trirutile WV2O6, P replacing O (P_O) (site 1 of 2), sublattice concentration 1/24 by r2SCAN meta-GGA => average DOS within approximately ±0.4 eV of the Fermi level 0.322 states/eV per atom, spin polarization near the Fermi level 96.56 %, total spin moment per cell 15 Bohr magnetons, maximum atom-resolved spin moment 1.621 Bohr magnetons
intermetallic ScHf2Pt9 (P4/mmm) by SOGGA => average DOS within approximately ±0.4 eV of the Fermi level 0.364 states/eV per atom
tin germanide Sn3Ge4 (P-1), Tl replacing Sn (Tl_Sn) (site 3 of 3), sublattice concentration 1/12 by DFT-LDA => average DOS within approximately ±0.4 eV of the Fermi level 0.139 states/eV per atom
zirconium gallium silicide Zr4GaSi (I422) by r2SCAN meta-GGA => average DOS within approximately ±0.4 eV of the Fermi level 0.777 states/eV per atom
intermetallic Cr8Ru (I4/mmm), neutral Cr-site vacancy (V_Cr) (14-fold site), 27-atom simulation cell by AM05 => average DOS within approximately ±0.4 eV of the Fermi level 0.956 states/eV per atom
calcium titanium antimonide CaTiSb2 (R-3m), Zr replacing Ti (Zr_Ti), sublattice concentration 1/7 by HSE06 hybrid DFT => average DOS within approximately ±0.4 eV of the Fermi level 0.248 states/eV per atom
intermetallic Au4Ag5InSn2 (P3m1), neutral Ag on the In site (Ag_In), 48-atom simulation cell by MS-PBEl => average DOS within approximately ±0.4 eV of the Fermi level 0.311 states/eV per atom
intermetallic RhCoCuAl3 (C2), Au replacing Rh (Au_Rh), sublattice concentration 1/4 by vdW-DF-cx => average DOS within approximately ±0.4 eV of the Fermi level 0.435 states/eV per atom